Calculated properties

Compound	Space group	Functional	Calculated electronic band gap [eV]
In3N	R3m	DFT (r2SCAN)	0.00